First-principles data

compound  system  functional  remark  electron energy at the peak of the ionisation cross section [eV]
gaseous ZnCl(dmp)  name: chloro(3-dimethylaminopropyl)zinc  binary-encounter-Bethe (BEB) theory on G0W0 levels//ωB97X-D3(BJ)  not checked against measurements  78